DFT results

Crystal & Space group & System & Functional & Remark & Highest optical phonon frequency at Γ [cm^-1] \\
\hline
As$_{2}$Ga$_{3}$InSb$_{2}$ & R3m, No. 160 & - & PBEsol & without LO-TO splitting & 250 \\
Ga$_{3}$O$_{14}$Si$_{2}$TaZn$_{3}$ & P321, No. 150 & - & r2SCAN & without LO-TO splitting & 1023 \\
HgZn2S2Te & P3m1 & - & r2SCAN & without LO-TO splitting & 317 \\
TaB & Cmcm & +1.5% uniaxial strain along [001], other dimensions held & r2SCAN & without LO-TO splitting & 583 \\
Ba2SnTe3 & P-3m1 & - & r2SCAN & without LO-TO splitting & 127 \\
AlS$_{2}$Tl & I4/mcm, No. 140 & - & HSE06 & without LO-TO splitting & 501 \\
CsH$_{2}$Rb & R3m, No. 160 & - & HSE06 & without LO-TO splitting & 728 \\
delafossite CuO$_{2}$Y & R-3m, No. 166 & +2% biaxial strain in the (11-20) plane, other dimensions held & PBEsol & without LO-TO splitting & 633 \\